RPBE gives Se diffusion along the Σ5(310)[001] STGB in fcc Ag (remark: the same calculation in r2SCAN missed its lab check) a ΔE for moving the solute from its most stable bulk Ag site to the segregation site (negative = downhill) of -0.43 eV.